With r2SCAN molecular dynamics, we obtain for the recoil ejection of HfF4 from the surface of reconstructed clean monoclinic HfO2(001) in which each replaced O then gave way to 2 F, at 5.7 per nm² (kick along the outward normal to the group HfF4 as a whole with ligands that it shared with its neighbours, which has 3 Hf-O and 3 F-Hf bonds to the surface and whose Hf lies 1.69 Å below the highest atom, 1.06 nm² cell at 0 K, one trajectory after a recoil of 11.91 eV) (remark: may be off, as the trajectory didn't conserve energy well) a largest substrate-atom displacement u_max at the instant the emitted HfF4 gets clear of 1.34 Å.

Calculations on the recoil ejection of TiCl from the surface of chlorinated rutile TiO2(110), with 2.6 terminal Cl and 2.6 bridging Cl per nm² (kick along the outward normal to the group TiCl as a whole, which has 5 Ti-O bonds to the surface and whose Ti lies 2.21 Å below the highest atom, 1.15 nm² cell at 0 K, one trajectory after a recoil of 23.34 eV) with r2SCAN molecular dynamics yield a largest substrate-atom displacement u_max at the instant the emitted TiCl gets clear of 1.06 Å.

With r2SCAN molecular dynamics, we obtain for the recoil ejection of SiF(NH2)2 from the surface of reconstructed amorphous Si3N4 with NH2 and NH, plus 5.2 HF per nm² (kick along the outward normal to the group SiF(NH2)2 as a whole, which has 1 Si-N bond to the surface and whose Si lies 1.87 Å below the highest atom, 1.16 nm² cell at 0 K, one trajectory after a recoil of 11.61 eV) (remark: a learned potential made the glass) a largest substrate-atom displacement u_max at the instant the emitted SiF(NH2)2 gets clear of 1.81 Å.

With r2SCAN molecular dynamics, we obtain for the recoil ejection of OSiF3 from the surface of α-cristobalite SiO2(101) with 4.9 F per nm², then modified (O replaced by 2 F: 3.7 per nm²) (kick along the outward normal to the group OSiF3 as a whole, which has 1 O-Si bond to the surface and whose O lies 2.54 Å below the highest atom, 1.63 nm² cell at 0 K, one trajectory after a recoil of 13.1 eV) a largest substrate-atom displacement u_max at the instant the emitted OSiF3 gets clear of 2.28 Å.